First-principles data

PET-MAD-S 1.6 (machine-learned potential) gives hexagonal Sn6CuTe2 (P-62m) an average volume per atom of 27 Å^3/atom.

GGA-PBEsol predicts that RbAgBr3 (I4/m) (+3% uniaxial strain along [100]) has a c lattice constant of 10.55 Å, a ρ_calc of 4.768 g/cm^3, an average nearest-neighbour interatomic distance of 2.790 Å, a shortest Rb–neighbor distance in the first coordination shell of 3.628 Å, a largest Rb–ligand distance in the first coordination shell of 3.893 Å and an average transverse strain of -1.098 %.

MACE-MPA-0 (machine-learned potential) predicts that rhombohedral RuCoNi2Si8 (R-3m) has a modulus of rigidity (Hill average) of 39.11 GPa, an E_Hill of 108.9 GPa, an elastic stiffness constant C11 of 214.3 GPa, an elastic stiffness constant C12 of 135.9 GPa, an elastic stiffness constant C13 of 140.1 GPa and an elastic stiffness constant C33 of 259.9 GPa.

r²SCAN predicts that CsCl-type CuZr has an electronic density of states near the Fermi level (within about 0.2 eV) of 1.388 states/eV per atom and an average Fermi velocity of 2.926 10⁵ m/s.

GGA-PBEsol predicts that orthorhombic Rb4AuI2Cl (Imma) has a directionally averaged hole effective mass (harmonic mean) of 3.235 m0 and an energy relative to the ordered P2/m structure of 4.077 meV per atom.

HISS predicts that Pd2BiTe (P-6m2) has an electronic density of states near the Fermi level (within about 0.2 eV) of 0.364 states/eV per atom and an average Fermi velocity of 6.976 10⁵ m/s.

r²SCAN gives hexagonal Mg12Zn2In3Ga (P-6) (+3% (10-10) biaxial strain) an electronic density of states near the Fermi level (within about 0.4 eV) of 0.370 states/eV per atom, a total energy per atom referenced to zero strain of 9.292 meV per atom and an average in-plane stress (tensile positive) of 2.190 GPa.

GGA-PBEsol gives tetragonal Nb3ZnIn2 (P4/mmm) (with the lattice vectors of Zr3ZnIn2) (remark: doubtful) an electronic density of states near the Fermi level (within about 0.2 eV) of 0.489 states/eV per atom.

r²SCAN gives cubic AuCu (Pm-3m) (-2.4% (001) biaxial strain) an electronic density of states near the Fermi level (within about 0.2 eV) of 0.289 states/eV per atom, an average Fermi velocity of 11.06 10⁵ m/s and an average in-plane stress (tensile positive) of 0.793 GPa.

GGA-PBEsol predicts that NaGaTe2 (P-4m2) (-1% biaxial strain in the (001) plane) has a strong-absorption onset (α = 10 μm⁻¹) of 2.321 eV, a 589 nm reflectivity of 27.60 %, an optical constant n at 589 nm of 3.200, a k at 589 nm of 0.197, an optical constant n at 193 nm of 1.445 and a k at 193 nm of 2.157.

r2SCAN+D3(BJ) gives hexagonal niobium diselenide (P63mc) (+1% strain along the [11-20] axis, no transverse cell relaxation) an average nearest-neighbour interatomic distance of 2.596 Å, a shortest Nb–neighbor distance in the first coordination shell of 2.593 Å and a largest Nb–ligand distance in the first coordination shell of 2.607 Å.

r²SCAN predicts that tetragonal Sc3Cu2Zn (P4/mmm) has an average volume per atom of 17 Å^3/atom.

GGA-PBEsol predicts that rhombohedral MgSn3S4 (R-3m) has a formation energy from the elements of -0.7 eV per atom.

G0W0+BSE gives 4H-zinc sulfide (P63mc) (+1% (11-20) biaxial strain) a median energy of optical transitions of 6.133 eV.

PET-MAD-S 1.6 (machine-learned potential) gives rhombohedral In2Al3P5 (R3m) an average volume per atom of 23 Å^3/atom.

vdW-DF2 predicts that rhombohedral CrPt2Al4 (R-3m) has a magnetic moment per atom of 0.0 μB per atom.